DFT results

[r²SCAN] Co2BeB3 (P6/mmm): atomic volume = 7.6 Å³ per atom
[r²SCAN] MgMnO3 (R3c): atomic volume = 9.4 Å³ per atom